Simulation summary

Formula  Space group  Theory  Remark  Energy of mixing from Sc2Pb and Mn2Pb in the P63/mmc structure [meV/atom]
ScMnPb  P63/mmc  DFT-LDA  doubtful: it includes the strain energy of another functional's geometry  -139.1
Sc3MnPb2  P-3m1  HSE06 hybrid DFT  doubtful: the cell and its end members may not have kept one structure  -83.87